{"formula": "hexagonal NbMn3B2", "sg": "P6/mmm, #191", "xc": "r²SCAN", "total magnetic moment per atom [μB per atom]": 0.92}
{"formula": "orthorhombic RbCaTiF6", "sg": "Imma, #74", "xc": "r2SCAN+U", "total magnetic moment per atom [μB per atom]": 0.11}